Relaxed structures from a DFT study of one impact of a neutral 25 eV Br atom on a rearranged form of amorphous Si3N4 with F and NH; incident along the normal, aimed at a point 0.1 Å from the highest Si atom, on a line that passes 0.69 Å from F 0.6 Å above the top and 0.10 Å from Si 0.8 Å below the top

They can include metastable forms, forms that only their symmetry keeps from distorting, and reference structures, such as a clean host or a free molecule. Many lattices were held, and may come from another functional. Learned potentials proposed many of the starting structures, and made any amorphous part.

A slab after an impact (1 Br, 10 F, 36 H, 82 N and 62 Si atoms, net moment 1 μB), relaxed in r2SCAN with the first 54 atoms held:
191
Lattice="-10.1355 10.8538 0 -11.3213 -10.8538 0 0 0 22.8" pbc="T T F"
H -9.133 -6.306 2
H -8.54 4.547 2
H -11.556 -6.593 2.169
H -15.703 2.331 2.18
H -4.975 2.331 2.18
H -10.963 4.261 2.169
H -18.052 -3.519 2.398
H -7.324 -3.519 2.398
H -15.069 -2.802 2.417
H -4.34 -2.802 2.417
H -17.973 2.948 2.589
H -7.245 2.948 2.589
H -15.792 -0.397 2.727
H -5.063 -0.397 2.727
H -16.229 4.859 2.786
H -5.5 4.859 2.786
Si -10.314 -6.276 2.898
Si -9.721 4.578 2.898
H -9.366 -2.286 3.009
H -8.773 8.568 3.009
H -11.715 -9.051 3.179
H -11.122 1.802 3.179
N -7.587 -3.935 3.282
N -6.995 6.919 3.282
N -13.239 -4.598 3.483
H -19.083 -0.472 3.474
H -8.355 -0.472 3.474
Si -16.265 1.868 3.478
Si -5.536 1.868 3.478
N -17.746 2.662 3.536
N -7.018 2.662 3.536
N -12.646 6.255 3.483
H -10.863 -1.938 3.608
N -15.983 0.144 3.553
N -5.254 0.144 3.553
H -12.725 0.884 3.606
H -1.996 0.884 3.606
H -10.27 8.916 3.608
N -10.362 -4.662 3.706
Si -14.621 -3.364 3.714
Si -3.893 -3.364 3.714
N -9.769 6.191 3.706
N -13.318 0.096 3.828
N -2.59 0.096 3.828
Si -6.53 -5.104 3.882
Si -9.091 -3.468 3.867
Si -5.938 5.75 3.882
Si -8.498 7.385 3.867
N -11.715 -2.3 4.019
N -11.122 8.554 4.019
N -10.128 -7.307 4.276
N -9.535 3.546 4.276
N -18.792 -0.411 4.433
N -8.064 -0.411 4.433
Si -11.823 -4.005 4.26
Si -11.225 6.855 4.262
Si -11.466 -8.355 4.531
N -15.89 -4.242 4.542
N -5.163 -4.215 4.547
Si -10.855 2.403 4.522
Si -14.774 0.465 4.642
Si -4.052 0.467 4.636
N -12.338 3.335 4.729
Si -8.39 -7.451 4.814
N -14.263 -2.108 4.793
N -3.51 -2.125 4.771
Si -12.776 -1.2 4.806
Si -2.037 -1.211 4.818
N -15.065 2.164 4.76
N -4.359 2.16 4.799
Si -7.833 3.41 4.807
Si -12.722 5.032 4.786
N -12.98 -7.549 4.906
Si -13.372 -5.827 4.853
N -7.389 -6.022 5.127
N -6.847 4.845 5.113
N -8.933 -2.999 5.554
Si -7.828 -1.606 5.637
Si -19.239 0.801 5.642
Si -8.556 0.784 5.609
N -10.278 1.087 5.613
Si -13.857 3.027 5.61
N -8.404 7.819 5.594
N -12.253 -4.862 5.705
Si -18.642 -1.613 5.681
N -11.617 5.968 5.711
N -10.707 -9.284 5.803
Si -3.22 2.995 5.798
N -14.128 4.728 5.791
N -14.768 -6.133 5.901
N -18.185 2.134 5.952
N -7.662 2.213 6.039
N -17.091 -2.158 6.061
N -6.306 -2.173 6.118
Si -4.624 -1.89 6.066
Si -15.402 -1.833 6.075
Si -15.597 -4.634 6.228
N -4.382 -0.19 6.191
Si -14.913 6.227 6.219
N -15.065 -0.135 6.255
N -12.465 -0.488 6.407
N -1.737 -0.619 6.471
N -8.174 -0.359 6.817
Si -6.751 5.042 6.841
Si -7.229 -5.786 6.852
N -18.958 -0.36 6.896
Si -10.946 0.062 6.996
N -13.27 2.128 6.985
Si -9.31 -3.756 7.122
N -14.934 -3.203 7.072
N -4.035 -3.203 7.079
Si -3.087 0.237 7.159
Si -13.732 0.435 7.159
Si -8.793 6.998 7.17
N -8.802 -5.405 7.331
Si -11.952 -5.218 7.325
N -17 -4.576 7.259
N -6.154 -4.559 7.278
N -2.941 2.015 7.269
N -8.379 5.283 7.327
Si -10.781 -8.453 7.39
Si -11.464 5.622 7.355
Si -10.415 10.529 7.399
N -11.215 -6.762 7.562
N -6.07 3.687 7.623
Si -17.3 -2.889 7.683
Si -6.585 -2.883 7.731
Si -17.782 2.32 7.651
Si -7.04 2.322 7.7
N -16.787 3.68 7.673
N -10.89 3.999 7.708
N -10.904 -3.94 7.773
N -10.515 -1.342 7.884
N -10.407 6.88 7.868
Si -11.938 2.64 8.028
N -11.814 -9.551 8.206
N -9.252 -8.141 8.195
N -8.264 -2.833 8.191
N -7.694 7.94 8.199
Si -9.681 -6.48 8.316
N -13.344 -5.036 8.304
Si -7.344 -0.282 8.292
N -10.98 1.239 8.311
Si -9.268 4.156 8.329
N -12.931 5.645 8.269
Si -18.122 -0.356 8.388
N -6.229 1.007 8.428
H -5.5 3.919 8.432
N -17.121 1.026 8.548
H -16.171 3.864 8.458
Si -14.162 -3.588 8.55
N -16.757 -1.476 8.591
N -8.532 2.605 8.605
Si -13.629 7.151 8.629
Si -13.232 -8.755 8.683
Si -11.418 -2.577 8.698
N -6.163 -1.494 8.724
N -3.543 -0.381 8.673
N -10.141 9.432 8.68
N -14.238 0.181 8.781
H -13.467 -5.742 9.017
N -13.051 -2.431 9.038
Si -9.289 -1.652 9.066
H -12.894 5.003 9.062
H -13.379 -1.485 9.249
Si -5.149 -0.171 9.165
Si -15.891 -0.07 9.151
Si -10.815 7.944 9.177
Si -9.525 1.347 9.301
F -13.018 -7.349 9.383
H -2.879 -0.459 9.433
F -12.7 2.986 9.406
Si -8.656 8.848 9.399
N -8.605 -0.123 9.454
H -13.74 0.659 9.532
F -4.746 -3.849 9.615
N -12.457 7.941 9.58
F -15.237 -3.806 9.719
F -9.725 -5.953 9.812
N -18.994 -0.701 9.838
F -9.38 4.837 9.782
F -2.515 1.452 10.008
N -10.386 -2.417 10.094
H -2.6 -2.404 10.413
N -9.588 7.826 10.406
F -15.859 0.012 10.742
F -5.097 0.01 10.745
F -10.007 1.808 10.742
H -10.195 -3.161 10.755
H -9.266 6.945 10.791
Br -19.704 0.58 11.002
